MgPbSnS3(11-20) slab [P3m1, No. 156], thickness t = 5.9 Å; SCAN+rVV10; electron affinity 4.04 eV
CuCdAlTe3 [Cm], (010) surface, 6.5 Å film; HSE06; electron affinity 3.91 eV
PbClBr [Pnma], (001) surface, 13.7 Å film; r²SCAN; electron affinity 3.57 eV
GdLuO3 [Pnma], (001) surface, 8.4 Å film; HSE06; electron affinity 1.96 eV
magnesium ditelluride (MgTe2) [Pnnm, No. 58], (010) facet, thickness t = 17.6 Å; HISS+SOC; electron affinity 3.74 eV
ordered Mg0.5Zn0.5SiO3(001) slab [C2/c, No. 15], thickness t = 9.9 Å; HSE12; electron affinity 3.20 eV
In2MnZr2S6(010) slab [C2/m, No. 12], thickness t = 10.9 Å; AM05 (remark: not the ground state); electron affinity 4.21 eV
Ca2PbBr6(10-10) slab [P-31m, No. 162], thickness t = 12.6 Å; HSE06; electron affinity 2.48 eV